Computed values

Hg2SnSiAs4 in I-4, no. 82; LDA (remark: without LO-TO splitting); highest-frequency Γ mode without LO–TO splitting: 365 cm^-1
Mg2HgZn5Se8 in P3m1, no. 156; MGGAC; computed energy band gap: 1.78 eV
Tl2BiAsTe4 in P2/m, no. 10; PBEsol; average distance from Tl to its 6 nearest neighbors: 3.333 Å
Zn2AsN3 in Cmc21, no. 36; r²SCAN; directionally averaged hole effective mass (harmonic mean): 0.930 mₑ; frequency of the highest optical mode at Γ in the computed cell: 812.2 cm^-1
HfZrGe2As2 in P4mm; SevenNet-l3i5 (machine-learned potential); B_0: 120 GPa
Cs4Ba3SrBi4 in I-42m, no. 121; HSE06; density: 4.723 g/cm^3; average nearest-neighbor distance ⟨d_NN⟩: 3.610 Å; lattice parameter a: 8.512 Å; lattice parameter c: 18.12 Å; average distance from Sr to its 4 nearest neighbors: 3.447 Å; average distance from Ba to its 4 nearest neighbors: 3.534 Å
WCo5 in P-62m, no. 189; HSE06 (remark: doubtful); ΔE_f: 0.12 eV per atom
ZrAuGa2 in P4/mmm, no. 123; LDA; near-Fermi-level density of states (DOS, window half-width ≈ 0.2 eV): 0.353 states/eV per atom; mean Fermi velocity ⟨v_F⟩: 6.467 10⁵ m/s
Ti3Te2Se in R32; PET-OMat-S (machine-learned potential); ΔE_f: -0.75 eV per atom
In2GaAuO6 in P-1, no. 2; PBEsol; shear modulus (VRH average): 66.20 GPa; E_VRH: 175.6 GPa; Poisson's ratio from the Hill-averaged bulk and shear moduli: 0.327; longitudinal wave velocity of the polycrystalline aggregate: 5.500 km s⁻¹; isotropic aggregate V_S: 2.791 km s⁻¹
RbAgSi2 in P4/mmm, no. 123; PBEsol; C44: -0.95 GPa
LiCuGa2SeS3 in Cm, no. 8; TM; computed energy band gap: 1.17 eV
Ga4AlN2As3 in R3m, +1% biaxial strain in the (0001) plane, other dimensions held; PBEsol; lowest zone-centre optic mode frequency (negative when imaginary): 46.25 cm^-1
Cs2AuAs in Cmcm, -1.5% biaxial strain in the (001) plane; r²SCAN; V/N: 36.5 Å3/atom
Ru2Ga2Ge in P-3m1, no. 164; r²SCAN; V/N: 15.5 Å3/atom
Pd5Pt in Cmmm; PBEsol; B_0: 219 GPa
HgZn7S6Te2 in P3m1, no. 156, under biaxial strain of +1% in the (0001) plane; HSE06; computed min. direct gap: 0.999 eV
Nb2V3Al in R-3m, no. 166; PBEsol (remark: without LO-TO splitting); highest-frequency Γ mode without LO–TO splitting: 457 cm^-1
ordered ScTe0.5S0.5 in P63/mmc, no. 194; PBEsol; C33: 158.7 GPa; C44: 79.52 GPa; Poisson's ratio from the Hill-averaged bulk and shear moduli: 0.251; longitudinal wave velocity of the polycrystalline aggregate: 5.623 km s⁻¹; isotropic aggregate V_S: 3.243 km s⁻¹; elastic-constant Debye temperature T_D: 393.6 K
GaAl5NAs5 in P3m1, no. 156; HSE06; ΔE_f: -0.50 eV per atom
La3RhAl3Sn2 in P-62m; r²SCAN; ΔE_f: -0.78 eV per atom
Cd4SeS2Te in Pm, no. 6; PET-OMat-S+D3(BJ) (machine-learned potential); isotropic aggregate V_S: 1.589 km s⁻¹; elastic-constant Debye temperature T_D: 175.3 K
Ca2LaNbO6 in I4/m; HLE16 (remark: doubtful); directionally averaged hole effective mass (harmonic mean): 2.080 mₑ
PdSn2 in Fm-3m, +1.5% uniaxial strain along [001]; HSE06; mean Fermi velocity ⟨v_F⟩: 11.47 10⁵ m/s
GaSn2 in C2/m, no. 12; r²SCAN; ΔE_f: 0.23 eV per atom
FeCoNi2 in P4/mmm, -2% biaxial strain in the (001) plane; PBEsol (remark: without LO-TO splitting); highest-frequency Γ mode without LO–TO splitting: 308 cm^-1
Sc2WN4 in Fddd, no. 70; PET-MAD-S 1.6+D3(BJ) (machine-learned potential); B_0: 151 GPa
WNi4 in I4/m, no. 87; PBEsol; ΔE_f: -0.13 eV per atom
NiCu2 in I4/mmm, no. 139, uniaxially strained by -0.8% along [110]; PBEsol (remark: without LO-TO splitting); highest-frequency Γ mode without LO–TO splitting: 261 cm^-1
In4P2NSb in P3m1, no. 156; PBEsol; C33: 123.9 GPa; C44: 20.84 GPa; Poisson's ratio from the Hill-averaged bulk and shear moduli: 0.343; empirical Vickers hardness estimate: 3.386 GPa; longitudinal wave velocity of the polycrystalline aggregate: 4.119 km s⁻¹; isotropic aggregate V_S: 2.016 km s⁻¹
YGaO2S in P4mm; MACE-MPA-0+D3(BJ) (machine-learned potential); frequency of the highest optical mode at Γ in the computed cell: 649.2 cm^-1
LiCuH in P4/mmm, on the lattice of LiPdH; BEEF-vdW; computed energy band gap: 0.00 eV